TiNbN2 [P-6m2], (11-20)-oriented surface, d_slab = 5.8 Å by DFT (PBEsol) -> DOS near E_F (about ±0.2 eV) 0.642 states/eV per atom
HfNi2Si2 [I4/mmm], (100)-oriented surface, d_slab = 3.8 Å by DFT (PBE) -> DOS near E_F (about ±0.2 eV) 0.597 states/eV per atom
tetragonal LaC2 [I4/mmm], (110) surface, 8.3 Å film by optB88-vdW -> DOS near E_F (about ±0.2 eV) 0.323 states/eV per atom
Fe3Ni2, slab cut parallel to the (0001) plane, parent-cubic {111} orientation, with a thickness of about 8 Å by DFT (PBEsol) -> DOS near E_F (about ±0.2 eV) 1.398 states/eV per atom, DOS spin polarization near E_F -67.62 %, maximum local spin moment 3.030 μ_B
CsCl-type CoSi [Pm-3m], (110) surface, 11.7 Å film by DFT-LDA -> DOS near E_F (about ±0.2 eV) 0.776 states/eV per atom, DOS spin polarization near E_F -10.92 %, maximum local spin moment 0.400 μ_B
TiSiGe [P2/c], (001)-oriented surface, d_slab = 12.0 Å by DFT (PBE) -> DOS near E_F (about ±0.2 eV) 0.565 states/eV per atom
AgCoAl [I4mm], (100)-oriented surface, d_slab = 8.7 Å by DFT (PBE) -> DOS near E_F (about ±0.2 eV) 0.891 states/eV per atom
fcc Ag, (001)-oriented surface, d_slab = 10.1 Å by DFT (PBEsol) -> DOS near E_F (about ±0.2 eV) 0.259 states/eV per atom
β-WB [Cmcm], (001) surface, 10.9 Å film by r2SCAN meta-GGA -> DOS near E_F (about ±0.2 eV) 0.560 states/eV per atom
TeSe [P4/mmm], (110) surface, 8.6 Å film by PW91 (remark: doubtful) -> DOS near E_F (about ±0.2 eV) 0.668 states/eV per atom
MoGeSi [I4mm], (110)-oriented surface, d_slab = 11.5 Å by WC -> DOS near E_F (about ±0.2 eV) 0.531 states/eV per atom
TiMoSi2 [P2_1/m], (110)-oriented surface, d_slab = 9.2 Å by vdW-DF-cx -> DOS near E_F (about ±0.2 eV) 0.632 states/eV per atom
PdTiMoS6 [Cm], freestanding sheet, 2-layer slab by optB88-vdW -> DOS near E_F (about ±0.2 eV) 0.219 states/eV per atom
HfTaC2 [P4/mmm], (110) surface, 9.0 Å film by DFT (PBEsol) -> DOS near E_F (about ±0.2 eV) 0.219 states/eV per atom
ZrTiGe2Si2 [F222], (110)-oriented surface, d_slab = 11.0 Å by DFT (PBE) -> DOS near E_F (about ±0.2 eV) 0.495 states/eV per atom
Pd, slab cut parallel to the (110) plane, thickness: approx. 8 Å by DFT (PBEsol) -> DOS near E_F (about ±0.2 eV) 2.421 states/eV per atom